Computed values

In5SbTe9 [No. 157] | PBEsol+D3(BJ) | mean density of states in a window of roughly ±0.4 eV centred on EF 0.340 states/eV per atom